Simulation summary

optB88-vdW//rev-vdW-DF2 predicts that the F-transfer step from adsorbed Al(CH3)F2 to the Ru(0001) surface, Al(CH3)F2* → Al(CH3)F* + F* (remark: the same calculation in rev-vdW-DF2 missed its lab check) has a forward barrier Ea,fwd, referenced to the adsorbed reactant of 1.00 eV and a transition-state energy relative to the gas-phase reactant of -0.46 eV.
r2SCAN meta-GGA predicts that a Ga atom (bonded to 4 O; 2.93 Å from the defect) at interstitial H (charge -1; as a hydroxyl; nearest metals In at 2.5 Å, Zn at 2.5 Å, In at 2.8 Å, Ga at 2.9 Å and In at 3.0 Å) in low-density amorphous InGaZnO4 (4.75 g/cm³) (remark: such values missed their lab check; a learned potential made the glass; metals trap two of the electrons, and in HSE06 such forms are almost never as stable as charge +1) has a NQCC C_Q for Ga-71 of 12.2 MHz and an electric field gradient asymmetry parameter of 0.78.